Computed values

compound  space group  system  method  result  measured
TbNi2GeP  I4mm  -  r²SCAN  bulk modulus B0 144 GPa  -
L12 Cu3Ag  -  -  revTPSS  cell volume per atom 13 Å3/atom  -
intermetallic Ag8GaAl2  P21/m, monoclinic  -  r²SCAN  formation energy 0.0 eV per atom  -
ScFe2BC  Cmcm  -  r²SCAN  cell volume per atom 11 Å3/atom  -
BaAl2Te4 (barium aluminum telluride)  Cccm, orthorhombic  -  HSE06+D3  calculated energy gap 2.2 eV  -
GeSe2  Fdd2, orthorhombic  -  r²SCAN+rVV10  density ρ 4.38 g/cm3; energy relative to the most stable decomposition products 11 meV atom⁻¹; cohesive energy per atom 3.44 eV per atom  GeSe2 (amorphous): density 4.22 g/cm³; GeSe2 (phase not stated): cohesive energy 3.14 eV per atom (heats of formation)
NaLaOsH6  F-43m  -  r²SCANh  formation energy -0.6 eV per atom  -
CrSn8Ge7F48  Fmmm  -  r²SCAN0  cell volume per atom 18 Å3/atom  -
Ni7GeC32O32  R3, rhombohedral  no spin  r²SCAN+rVV10  density ρ 2.00 g/cm3; cohesive energy per atom 5.79 eV per atom; D(EF) 0.31 per eV per atom  -
TaSe2 (tantalum selenide)  P-6m2, hexagonal  -  r²SCAN+D4  energy barrier for interlayer sliding 1.21 meV/Å²; sliding barrier ΔE_slide (larger value if there are two inequivalent gaps) 1.26 meV/Å²  -
BaYCuSe3 (barium yttrium copper selenide)  Cmcm, orthorhombic  (130) surface plane  RPBE  adsorption energy of atomic oxygen at the GGA-RPBE level 1.59 eV; adsorption energy of CO calculated with the RPBE functional -0.44 eV; RPBE adsorption energy of O relative to that of CO 2.03 eV  -
intermetallic BaTl8 (001) surface  I4/mmm, tetragonal  -  r²SCAN+rVV10  work function φ 3.5 eV  -
MnPt11Ge24 (manganese platinum germanide)  P2/m, monoclinic  -  r²SCAN  density ρ 10.31 g/cm3; energy relative to the most stable decomposition products 36 meV atom⁻¹; cohesive energy per atom 4.70 eV per atom; D(EF) 0.33 per eV per atom  -
intermetallic Tc2FeRh  I-4m2, tetragonal  -  r²SCAN  cell volume per atom 14 Å3/atom  -
Eu2Y  P63/mmc  -  r²SCAN+rVV10  elastic shear modulus 16 GPa; Young's modulus E 40 GPa  -
Cd2SeS  P3m1  -  HSE  calculated minimum direct band gap 1.72 eV  -